First-principles data

According to transition-state theory on HSE06-D3(BJ)//r²SCAN+rVV10, the reaction SiHCl3(g) → SiHCl2* + Cl* (dissociative adsorption) at the two atoms of one dimer (bare Si and bare Si) on Si(001) 2×1 surface, H-terminated away from the reaction site, with one Ge atom in the nearest top-layer site of the same kind not bonded to the reaction site (lateral cell area of 2.36 nm²) (remark: r2SCAN+rVV10 missed its lab check on barriers) has a log10(k/s⁻¹) from the adsorbed state at 800 °C of 11.2 and a log10(k/s⁻¹) from the adsorbed state at 1000 °C of 11.3. According to transition-state theory on rev-vdW-DF2//r²SCAN+rVV10, the reaction O-MoCl4* + H2O → O-MoCl3(OH)* + HCl (co-reactant's ligand exchange; following O-H* + MoCl5 → O-MoCl4* + HCl; the grafted Mo is bonded to one O of the surface) on OH-terminated α-cristobalite SiO<sub>2</sub>(101), 4.9 single SiOH/nm² (lateral cell area of 1.63 nm²) (remark: r2SCAN+rVV10 missed its lab check on barriers; a lower path may exist; the products lie above the transition state) has a log10(k/s⁻¹) from the adsorbed state at 400 °C of 6.4. According to transition-state theory on HSE06-D3(BJ)//r²SCAN+rVV10 with a ωB97M-V cluster correction, the reaction AsH2C(CH3)3(g) → AsHC(CH3)3* + H* (dissociative adsorption) at the two atoms of one dimer (bare Si and bare Si) on hydrogen-passivated (2×1) reconstruction of the silicon (001) surface, outside the reaction site (lateral cell area of 2.36 nm²) (remark: r2SCAN+rVV10 missed its lab check on barriers) has a log10(k/s⁻¹) from the adsorbed state at 400 °C of 8.0, a log10(k/s⁻¹) from the adsorbed state at 600 °C of 9.1, a log10(k/s⁻¹) from the adsorbed state at 800 °C of 9.9 and a log10(k/s⁻¹) from the adsorbed state at 1000 °C of 10.4.